non-defective Si–O linkage near the a-SiO2/a-InGaZnO4 heterointerface (model 2), 2.1 Å into the amorphous SiO2 from interface 1, total charge 0, reaction: Si-O + a free H atom → Si• + H-O; r2SCAN+rVV10 (remark: one path at one site in one model; an end point may not be fully relaxed; the path dips below its end; not checked against measurements); energy of the final state relative to the neutral site alone and a free H atom 0.29 eV
non-defect Si-O bond near the interface of a-SiO2 covered by a-La2O3, 2.7 Å into the amorphous SiO2 from interface 1, total charge 0, reaction: Si-O + a free H atom → Si• + H-O; RPBE (remark: one path at one site in one model; an end point may not be fully relaxed; may include a change elsewhere in the stack; not checked against measurements); energy of the final state relative to the neutral site alone and a free H atom 0.04 eV